Simulation summary

Calculations on a neutral Si vacancy (site 1 of 8) in GeSi2 [P3m1] (48-atom cell, Ge-rich) with RPBE (remark: doubtful) yield a formation energy of 2.25 eV.

With PET-OMat-S (machine-learned potential), we obtain for a neutral missing gallium atom (V$_\text{Ga}$) (next to 4 N) in Ga$_3$AlN$_3$As [P3m1, trigonal] (32-atom supercell, referenced to the pure elements) a formation energy of 2.09 eV.